## manganese monotelluride (MnTe) in Fm-3m, no. 225
CHGNet 0.3.0 (machine-learned potential) results
bulk modulus: 32 GPa
experimental value: MnTe (P63/mmc): bulk modulus 54 GPa

## ordered AlP₀.₂₅As₀.₇₅ in R3m, no. 160
PET-OMAD-S (machine-learned potential) results
bulk modulus: 71 GPa

## ordered AlP₀.₅Sb₀.₅ in R3m, no. 160, under an applied pressure of 2 GPa
PBE results
bulk modulus: 69 GPa

## ordered In₀.₇₅Ga₀.₂₅As in Pmm2, no. 25
MACE-MPA-0 (machine-learned potential) results
bulk modulus: 54 GPa